Calculated properties

| compound | symmetry | theory | computed bandgap energy [eV] |
|---|---|---|---|
| Sc₅Sn₃P | #193 | HSE06 | 0.0 |